Calculated properties

formula, case, method, work function [eV]
Ta3WMo2, "(100) film, about 9 Å thick (on the ordered crystal's own axes), with Cr for the outermost Mo", r2SCAN, 4.71